Simulation summary

InAl2AsBi2 (No. 156) by DFT-PBEsol (remark: without LO-TO splitting) => top zone-centre optical mode 295 cm-1
LaAg3Au (Imm2) by DFT (LDA) (remark: doubtful: it includes the strain energy of another functional's geometry) => mixing energy relative to LaAu4 and LaAg4 in the I4/mmm structure -23.06 meV per atom